Calculated properties

Compound & Symmetry & Case & Theory & Remark & Result \\
\hline
In$_2$AgMnTe$_4$ & #121 & (001) plane strained biaxially by +3% & PBEsol+DMFT & - & largest paramagnetic-state d-shell local moment at long times 4.005 μ_B; largest instantaneous d-shell magnetic moment 4.069 μ_B \\
Mn$_5$B$_2$ & #15 & uniaxial [010] strain of +2% & PBEsol+DMFT & - & largest paramagnetic-state d-shell local moment at long times 0.871 μ_B; largest instantaneous d-shell magnetic moment 2.175 μ_B; quasiparticle mass enhancement 1/Z 1.824 \\
Ni$_7$Pt$_5$ & #3 & - & PBEsol+DMFT & - & largest paramagnetic-state d-shell local moment at long times 0.442 μ_B; largest instantaneous d-shell magnetic moment 1.058 μ_B; quasiparticle mass enhancement 1/Z 1.953 \\
HgCr2O4 & I41/amd & - & PBEsol+DMFT & - & largest paramagnetic-state d-shell local moment at long times 2.933 μ_B; largest instantaneous d-shell magnetic moment 3.069 μ_B \\
Hf4Ru3Co & Pmmm & +0.5% biaxial strain in the (001) plane & PBEsol+DMFT & - & largest paramagnetic-state d-shell local moment at long times 0.561 μ_B; largest instantaneous d-shell magnetic moment 1.511 μ_B; quasiparticle mass enhancement 1/Z 1.503 \\
FeCl2F6 & R-3 & at 1.5 GPa & PBEsol+DMFT & - & largest paramagnetic-state d-shell local moment at long times 2.947 μ_B; largest instantaneous d-shell magnetic moment 3.156 μ_B \\
Pd$_4$Zr$_2$HfAs$_4$ & #6 & - & PBEsol+DMFT & - & largest paramagnetic-state d-shell local moment at long times 0.014 μ_B; largest instantaneous d-shell magnetic moment 0.773 μ_B; quasiparticle mass enhancement 1/Z 1.012 \\
CoCu$_2$S$_3$ & #59 & - & PBEsol+DMFT & - & largest paramagnetic-state d-shell local moment at long times 0.246 μ_B; largest instantaneous d-shell magnetic moment 1.526 μ_B; quasiparticle mass enhancement 1/Z 1.253 \\
V2OH2F2 & C2/c & - & PBEsol+DMFT & - & largest paramagnetic-state d-shell local moment at long times 2.001 μ_B; largest instantaneous d-shell magnetic moment 2.286 μ_B \\
Co4Ni4N & I4/mmm & +2.4% uniaxial strain along [001] & PBEsol+DMFT & - & largest paramagnetic-state d-shell local moment at long times 0.765 μ_B; largest instantaneous d-shell magnetic moment 1.599 μ_B; quasiparticle mass enhancement 1/Z 2.458 \\
NiFe$_7$ & #47 & (001) plane strained biaxially by -1.5% & PBEsol+DMFT & - & largest paramagnetic-state d-shell local moment at long times 2.148 μ_B; largest instantaneous d-shell magnetic moment 2.530 μ_B \\
FeIr3 & P63/mmc & - & PBEsol+DMFT & not the ground state & largest paramagnetic-state d-shell local moment at long times 1.099 μ_B; largest instantaneous d-shell magnetic moment 2.125 μ_B; quasiparticle mass enhancement 1/Z 1.568 \\
NiBaCl$_6$ & #166 & - & PBEsol+DMFT & - & largest paramagnetic-state d-shell local moment at long times 0.000 μ_B; largest instantaneous d-shell magnetic moment 1.169 μ_B \\
SnCo$_3$Y$_3$ & #63 & - & PBEsol+DMFT & - & largest paramagnetic-state d-shell local moment at long times 0.322 μ_B; largest instantaneous d-shell magnetic moment 1.472 μ_B; quasiparticle mass enhancement 1/Z 1.412 \\
V$_2$MnBaK$_2$O$_8$ & #164 & - & PBEsol+DMFT & - & largest paramagnetic-state d-shell local moment at long times 4.768 μ_B; largest instantaneous d-shell magnetic moment 4.793 μ_B \\
Mn$_2$Ge & #194 & uniaxial [0001] strain of -3% & PBEsol+DMFT & - & largest paramagnetic-state d-shell local moment at long times 2.495 μ_B; largest instantaneous d-shell magnetic moment 2.921 μ_B \\